Computed values

gallium monosulfide (GaS), 2D sheet, isotropic in-plane strain of +3% | GGA-PBE (remark: doubtful) | direction-averaged hole mass m_h (harmonic mean): 2.107 m0
orthorhombic Al₂AsSb (Pmn2₁) | RPBE | direction-averaged hole mass m_h (harmonic mean): 0.340 m0
monoclinic InAlS₃ (C2/m) | GGA-PBEsol | direction-averaged hole mass m_h (harmonic mean): 0.335 m0
monoclinic Ga₈Te₂Se₅S (Pm) | PBE+D3(BJ) | direction-averaged hole mass m_h (harmonic mean): 0.201 m0
24R-carborundum (R3m) | mBJ | direction-averaged hole mass m_h (harmonic mean): 0.619 m0; vs measured: SiC (alpha, wurtzite, P63mc): hole mass = 1 m_e (300 K)
MgZnSiGeO6 (R3), -0.5% uniaxial strain along [0001] | RPBE (remark: doubtful) | direction-averaged hole mass m_h (harmonic mean): 2.774 m0
InSc3O6 (Cm) | RPBE | direction-averaged hole mass m_h (harmonic mean): 2.835 m0
KNaMgF4 (I4mm) | GGA-PBEsol (remark: doubtful) | direction-averaged hole mass m_h (harmonic mean): 3.928 m0
beta-plumbous fluoride, ε_biax = +2.4% in the (001) plane, all other strains zero | GGA-PBEsol (remark: doubtful) | direction-averaged hole mass m_h (harmonic mean): 4.275 m0
moly disulfide (MoS₂), 2D sheet, +0.5% uniaxial strain along the shortest lattice vector | non-SCC DFTB+LJ (tight binding) | direction-averaged hole mass m_h (harmonic mean): 0.683 m0 | elastic strain energy: 0.333 meV per atom | σ_2D (uniaxial, tensile positive): 0.677 N/m
rhombohedral ScAlN₂ (R-3m), +1.2% equibiaxial strain in (10-10) | GGA-PBE | direction-averaged hole mass m_h (harmonic mean): 0.452 m0 | elastic strain energy: 4.232 meV per atom | mean in-plane stress (negative in compression): 5.538 GPa
hexagonal In₂SeS (P-6m2) | PBE+D3(BJ) | direction-averaged hole mass m_h (harmonic mean): 0.167 m0 | Hill-averaged shear modulus G_H: 16.10 GPa | E_Hill: 40.64 GPa | c11: 69.33 GPa | c12: 24.20 GPa